Simulation summary

kinetic Monte Carlo on the mean of r2SCAN and BEEF-vdW predicts that the O adlayer formed by exposing a monolayer of Pd on Pt(111) to 300 langmuir of O2 at 600 K (remark: a saddle wasn't confirmed) has an O adatom coverage of 0.10 ML.
kinetic Monte Carlo on the mean of r2SCAN and BEEF-vdW gives O on Os(0001) exposed to 100 L O2 at 300 K an O adatom coverage of 0.63 ML.
kinetic Monte Carlo on the mean of r2SCAN and BEEF-vdW gives the O adlayer formed by exposing a monolayer of Rh on Pt(111) to 10 langmuir of O2 at 450 K an O adatom coverage of 0.47 ML.
kinetic Monte Carlo on PET-MAD (a learned potential) gives O on Ru(0001) exposed to 1000 L O2 at 250 K an O adatom coverage of 0.91 ML.
kinetic Monte Carlo on r2SCAN (VASP) gives O on Ti(0001) exposed to 1000 L O2 at 300 K an O adatom coverage of 1 ML.